Calculated properties

Q: What does r2SCAN + spin-orbit coupling give for mobile electrons in half-Heusler ErAuSn (remark: The undoped crystal's own electrons and holes change the coefficient by 10 μV/K or more up to 10²⁰ per cm³ at 300 K, up to 10²⁰ at 600 K and up to 10²⁰ at 900 K, and the second set's often at heavier doping and lower temperature too. Those values hang on the overlap, and on giving electrons and holes the same relaxation time. r2SCAN can close a real gap. In the DFT code and without spin-orbit coupling, HSE06 gives these bands a gap of 0.20 eV)?
A: The maximum power factor per unit relaxation time (PF/τ) at 300 K is 12 ×10¹⁰ W/(m K² s), the maximum power factor per unit relaxation time (PF/τ) at 600 K is 33 ×10¹⁰ W/(m K² s) and the maximum power factor per unit relaxation time (PF/τ) at 900 K is 56 ×10¹⁰ W/(m K² s).

Q: What does HSE06 + spin-orbit coupling give for p-type transport in wurtzite aluminum antimonide in P63mc?
A: The maximum power factor per unit relaxation time (PF/τ) at 300 K is 3.8 ×10¹⁰ W/(m K² s), the maximum power factor per unit relaxation time (PF/τ) at 600 K is 12 ×10¹⁰ W/(m K² s) and the maximum power factor per unit relaxation time (PF/τ) at 900 K is 23 ×10¹⁰ W/(m K² s).